Simulation summary

We ran HSE06 hybrid DFT on a (10$\bar{1}$0)-oriented film of MgTe (film thickness ~7 Å) and found that its ionization potential is 6.12 eV.
When the Ga$_{2}$NAs (11$\bar{2}$0) surface in P3m1, trigonal (t$_{film}$ = 7.1 Å) is calculated with optB86b-vdW, the ionization potential is 5.09 eV.
We ran PBEsol+D3(BJ) on a nanosheet of ordered AlTe$_{0.5}$Se$_{0.5}$ in R3m, rhombohedral (4L) (remark: doubtful) and found that its ionization potential is 5.27 eV.
When the (001) surface of YSc2N3 in Cmcm (9.3 Å film) is calculated with r²SCAN+D3(BJ)-ATM, the ionization potential is 3.41 eV.
When a (110)-oriented film of InAs (thickness of about 9 Å, with substitution of the outermost As by P) is calculated with HSEsol, the ionization potential is 5.55 eV.
When a nanosheet of WSSe in P3m1, trigonal (3L) is calculated with PBE+D3(BJ) (remark: doubtful), the ionization potential is 5.65 eV.
We ran rSCAN on the (11-20) surface of NaBiS2 in R-3m (4.1 Å film) and found that its ionization potential is 5.13 eV.
We ran rSCAN on the ordered Cd$_{0.5}$Hg$_{0.5}$Te (11$\bar{2}$0) surface in R3m, rhombohedral (t$_{film}$ = 4.7 Å) and found that its ionization potential is 5.51 eV.